Computed values

When an In atom (neighbours O at 2.08, 2.10, 2.15, 2.23 and 2.25 Å; nearest metal Ga at 3.08 Å; 3.14 Å from the defect) at interstitial H (charge 0; as H on metal; nearest metals Ga at 2.2 Å, Ga at 2.9 Å, In at 3.1 Å, Ga at 3.3 Å and Ga at 3.3 Å) in amorphous In-Ga oxide (In:Ga = 1:5) is calculated with r2SCAN (remark: a learned potential made the glass; the structure isn't a minimum in HSE06; this method's Ga and In couplings were 30 to 70% too small in two measured radicals; the isotropic part lacks core polarization; this form is never the stable one in HSE06), the isotropic hyperfine parameter a for In-115 is -20.7 MHz, the ¹¹⁵In A-tensor principal value (smallest by absolute value) is -20.1 MHz, the intermediate-magnitude principal value of the ¹¹⁵In hyperfine tensor is -20.5 MHz and the largest-magnitude principal value of the ¹¹⁵In hyperfine tensor is -21.4 MHz.
When an In atom (neighbours O at 2.03, 2.08, 2.08 and 2.08 Å; nearest metal Zn at 3.02 Å; 2.51 Å from the defect) at an O vacancy holding one H (charge 0; as H on metal; the missing O was bonded to 3 In and 1 Ga; nearest metals In at 1.8 Å, In at 1.9 Å, In at 2.5 Å, In at 3.3 Å and In at 3.4 Å) in a-In–Ga–Zn–O with cation ratio In:Ga:Zn = 4:1:1 is calculated with LAK on r2SCAN geometries (remark: not checked against measurements; a learned potential made the glass; it may ionize in a larger cell; the isotropic part lacks core polarization; this form is never the stable one in HSE06), the isotropic hyperfine parameter a for In-115 is 27.4 MHz, the ¹¹⁵In A-tensor principal value (smallest by absolute value) is 25.2 MHz, the intermediate-magnitude principal value of the ¹¹⁵In hyperfine tensor is 27.3 MHz and the largest-magnitude principal value of the ¹¹⁵In hyperfine tensor is 29.6 MHz.
When an In atom (neighbours O at 2.03, 2.08, 2.11, 2.13 and 2.16 Å; nearest metal Ga at 2.85 Å; 4.74 Å from the defect) at an O vacancy holding one H (charge 0; as H on metal; the missing O was bonded to 1 In, 1 Ga and 1 Zn; nearest metals Ga at 1.7 Å, In at 1.8 Å, Zn at 2.1 Å, Ga at 3.5 Å and Zn at 3.6 Å) in a-In–Ga–Zn–O with cation ratio In:Ga:Zn = 1:4:1 is calculated with LAK on r2SCAN geometries (remark: not checked against measurements; a learned potential made the glass; it may ionize in a larger cell; the isotropic part lacks core polarization; this form is never the stable one in HSE06), the isotropic hyperfine parameter a for In-115 is 80.5 MHz, the ¹¹⁵In A-tensor principal value (smallest by absolute value) is 77.6 MHz, the intermediate-magnitude principal value of the ¹¹⁵In hyperfine tensor is 78.1 MHz and the largest-magnitude principal value of the ¹¹⁵In hyperfine tensor is 85.8 MHz.
When an In atom (neighbours O at 2.06, 2.06, 2.21, 2.23 and 2.23 Å; nearest metal Zn at 3.14 Å; 5.02 Å from the defect) at an O vacancy (charge +1; the missing O was bonded to 2 Ga and 1 Zn; nearest metals Ga at 1.6 Å, Ga at 1.8 Å, Zn at 2.0 Å, Zn at 3.1 Å and Ga at 3.7 Å) in reduced-density amorphous InGaZnO₄ (ρ = 5.24 g cm⁻³) is calculated with LAK on r2SCAN geometries (remark: not checked against measurements; a learned potential made the glass; the isotropic part lacks core polarization; this form is never the stable one in HSE06), the isotropic hyperfine parameter a for In-115 is 36.0 MHz, the ¹¹⁵In A-tensor principal value (smallest by absolute value) is 33.2 MHz, the intermediate-magnitude principal value of the ¹¹⁵In hyperfine tensor is 33.6 MHz and the largest-magnitude principal value of the ¹¹⁵In hyperfine tensor is 41.1 MHz.
When an In atom (neighbours O at 2.08, 2.11, 2.14, 2.18 and 2.30 Å; nearest metal In at 3.21 Å; 2.23 Å from the defect) at an O vacancy (charge +1; the missing O was bonded to 4 In; nearest metals In at 1.9 Å, In at 2.2 Å, In at 2.2 Å, In at 2.7 Å and In at 4.0 Å) in In₂O₃ with an amorphous structure is calculated with r2SCAN (remark: not checked against measurements; a learned potential made the glass; it may ionize in a larger cell; this method's Ga and In couplings were 30 to 70% too small in two measured radicals; the isotropic part lacks core polarization; this form is never the stable one in HSE06), the isotropic hyperfine parameter a for In-115 is 71.0 MHz, the ¹¹⁵In A-tensor principal value (smallest by absolute value) is 63.0 MHz, the intermediate-magnitude principal value of the ¹¹⁵In hyperfine tensor is 65.0 MHz and the largest-magnitude principal value of the ¹¹⁵In hyperfine tensor is 85.0 MHz.
When an In atom (neighbours O at 2.05, 2.09, 2.13, 2.18 and 2.39 Å; nearest metal Ga at 3.14 Å; 2.39 Å from the defect) at an O vacancy (charge +1; the missing O was bonded to 2 In, 1 Ga and 1 Zn; nearest metals In at 1.9 Å, Zn at 2.2 Å, In at 2.4 Å, Ga at 2.6 Å and Ga at 3.7 Å) in a-In–Ga–Zn–O with cation ratio In:Ga:Zn = 2:3:1 is calculated with LAK on r2SCAN geometries (remark: not checked against measurements; a learned potential made the glass; it may ionize in a larger cell; the isotropic part lacks core polarization; this form is never the stable one in HSE06), the isotropic hyperfine parameter a for In-115 is 73.0 MHz, the ¹¹⁵In A-tensor principal value (smallest by absolute value) is 71.0 MHz, the intermediate-magnitude principal value of the ¹¹⁵In hyperfine tensor is 72.0 MHz and the largest-magnitude principal value of the ¹¹⁵In hyperfine tensor is 75.0 MHz.
We ran HSE06 on r2SCAN geometries on an In atom (neighbours O at 2.05, 2.16, 2.16, 2.18 and 2.39 Å; nearest metal Zn at 3.05 Å; 2.12 Å from the defect) at an O vacancy (charge +1; the missing O was bonded to 2 In and 1 Ga; nearest metals In at 1.7 Å, In at 2.1 Å, Ga at 2.1 Å, Ga at 3.2 Å and Zn at 3.4 Å) in a-In–Ga–Zn–O with cation ratio In:Ga:Zn = 2:1:2 (remark: not checked against measurements; a learned potential made the glass; it may ionize in a larger cell; this method's Ga and In couplings were 30 to 70% too small in two measured radicals; the isotropic part lacks core polarization; this form is never the stable one in HSE06) and found that its isotropic hyperfine parameter a for In-115 is 823 MHz, its ¹¹⁵In A-tensor principal value (smallest by absolute value) is 779 MHz, its intermediate-magnitude principal value of the ¹¹⁵In hyperfine tensor is 784 MHz and its largest-magnitude principal value of the ¹¹⁵In hyperfine tensor is 905 MHz.
We ran r2SCAN on an In atom (neighbours O at 2.07, 2.13, 2.17, 2.17, 2.46 and 2.61 Å; nearest metal In at 3.27 Å; 4.53 Å from the defect) at interstitial H (charge 0; as H on metal; nearest metals Zn at 1.7 Å, Zn at 1.8 Å, Zn at 3.0 Å, In at 3.6 Å and In at 3.7 Å) in a-In–Ga–Zn–O with cation ratio In:Ga:Zn = 3:1:2 (remark: a learned potential made the glass; the structure isn't a minimum in HSE06; this method's Ga and In couplings were 30 to 70% too small in two measured radicals; the isotropic part lacks core polarization; this form is never the stable one in HSE06) and found that its isotropic hyperfine parameter a for In-115 is -51.6 MHz, its ¹¹⁵In A-tensor principal value (smallest by absolute value) is -50.1 MHz, its intermediate-magnitude principal value of the ¹¹⁵In hyperfine tensor is -51.7 MHz and its largest-magnitude principal value of the ¹¹⁵In hyperfine tensor is -52.8 MHz.
When an In atom (neighbours O at 2.08, 2.16, 2.20, 2.25, 2.26 and 2.30 Å; nearest metal In at 3.09 Å; 4.39 Å from the defect) at an O vacancy holding two H (charge +1; as H2; the missing O was bonded to 2 In, 1 Ga and 1 Zn; nearest metals Ga at 2.0 Å, Zn at 2.6 Å, In at 2.8 Å, In at 3.1 Å and In at 3.6 Å) in amorphous In-Ga-Zn oxide (In:Ga:Zn = 3:2:1) is calculated with HSE06 on r2SCAN geometries (remark: not checked against measurements; a learned potential made the glass; it may ionize in a larger cell; this method's Ga and In couplings were 30 to 70% too small in two measured radicals; the isotropic part lacks core polarization; this form is never the stable one in HSE06), the isotropic hyperfine parameter a for In-115 is 51.1 MHz, the ¹¹⁵In A-tensor principal value (smallest by absolute value) is 49.6 MHz, the intermediate-magnitude principal value of the ¹¹⁵In hyperfine tensor is 50.0 MHz and the largest-magnitude principal value of the ¹¹⁵In hyperfine tensor is 53.6 MHz.
We ran HSE06 on r2SCAN geometries on an In atom (neighbours O at 2.10, 2.11, 2.21, 2.23, 2.36 and 2.46 Å; nearest metal Ga at 3.15 Å; 4.54 Å from the defect) at an O vacancy (charge +1; the missing O was bonded to 1 In and 2 Ga; nearest metals Ga at 1.7 Å, In at 2.1 Å, Ga at 2.5 Å, In at 3.1 Å and Ga at 3.6 Å) in amorphous In-Ga oxide (In:Ga = 1:2) (remark: not checked against measurements; a learned potential made the glass; this method's Ga and In couplings were 30 to 70% too small in two measured radicals; the isotropic part lacks core polarization; this form is never the stable one in HSE06) and found that its isotropic hyperfine parameter a for In-115 is 33.7 MHz, its ¹¹⁵In A-tensor principal value (smallest by absolute value) is 32.8 MHz, its intermediate-magnitude principal value of the ¹¹⁵In hyperfine tensor is 33.3 MHz and its largest-magnitude principal value of the ¹¹⁵In hyperfine tensor is 35.1 MHz.
We ran LAK on r2SCAN geometries on an In atom (neighbours O at 2.06, 2.14, 2.20 and 2.21 Å; nearest metal Ga at 2.97 Å; 1.89 Å from the defect) with the most spin in its sphere at an O vacancy (charge +1; the missing O was bonded to 1 In and 2 Ga; nearest metals Ga at 1.8 Å, In at 1.9 Å, Ga at 2.9 Å, In at 3.0 Å and Zn at 3.3 Å) in amorphous In-Ga-Zn oxide (In:Ga:Zn = 4:2:3) (remark: not checked against measurements; a learned potential made the glass; the isotropic part lacks core polarization; this form is never the stable one in HSE06) and found that its isotropic hyperfine parameter a for In-115 is 2722 MHz, its ¹¹⁵In A-tensor principal value (smallest by absolute value) is 2640 MHz, its intermediate-magnitude principal value of the ¹¹⁵In hyperfine tensor is 2644 MHz and its largest-magnitude principal value of the ¹¹⁵In hyperfine tensor is 2881 MHz.
When an In atom (neighbours O at 2.09, 2.19, 2.21, 2.28, 2.29 and 2.30 Å; nearest metal In at 3.22 Å; 4.86 Å from the defect) at an O vacancy (charge +1; the missing O was bonded to 4 In; nearest metals In at 2.1 Å, In at 2.3 Å, In at 2.4 Å, In at 2.4 Å and Zn at 3.3 Å) in amorphous In-Zn oxide (In:Zn = 1:1) is calculated with LAK on r2SCAN geometries (remark: not checked against measurements; a learned potential made the glass; it may ionize in a larger cell; the isotropic part lacks core polarization; this form is never the stable one in HSE06), the isotropic hyperfine parameter a for In-115 is 122 MHz, the ¹¹⁵In A-tensor principal value (smallest by absolute value) is 120 MHz, the intermediate-magnitude principal value of the ¹¹⁵In hyperfine tensor is 120 MHz and the largest-magnitude principal value of the ¹¹⁵In hyperfine tensor is 127 MHz.